* Na2HfGeSe4 in P2/m: r2SCAN average Bader volume per Na atom 9.6 Å3, average Bader volume per Hf atom 13.6 Å3, average Bader volume per Ge atom 17.4 Å3, average Bader volume per Se atom 34.3 Å3
* rhombohedral manganese aluminum (MnAl) in R$\bar{3}$m: r2SCAN net magnetization 0.00 μ_B/atom
* YZr6Sn4 in R-3m: r2SCAN ρλ figure of merit along the worst transport axis 39.0 ×10⁻¹⁶ Ω m²
* monoclinic Ca$_{3}$Al$_{2}$As$_{4}$ in C2/c: r2SCAN average Bader volume per Ca atom 14.7 Å3, average Bader volume per Al atom 7.3 Å3, average Bader volume per As atom 39.8 Å3
* tetragonal Nb$_{5}$Ga$_{3}$ in I4/mcm: r2SCAN DOS(E$_{F}$) 0.52 per eV per atom
* monoclinic C$_{12}$H$_{8}$Cl$_{2}$MnN$_{4}$ in P2$_{1}$/c: r2SCAN+rVV10 electron DOS effective mass 6.2 m_0, 300 K effective density of conduction-band states N$_{C}$ 3.9e+20 per cm³, energy of the next same-spin conduction band above the lowest conduction band 0.00 eV, m$_{h}$ 5.0 m_0, hole density-of-states effective mass 10 m_0, effective density of states in the valence band at 300 K 8.4e+20 per cm³
* tetragonal Cr$_{2}$Rh$_{9}$Cu in P4/mmm: r2SCAN logarithmic volume derivative of the magnetic moment 1.60, inverse volume compressibility 239 GPa
* orthorhombic Hf$_{2}$PdPt in Amm2: r2SCAN stiffness matrix element C$_{44}$ 14.5 GPa, stiffness matrix element C$_{55}$ 84.8 GPa, stiffness matrix element C$_{66}$ 95.1 GPa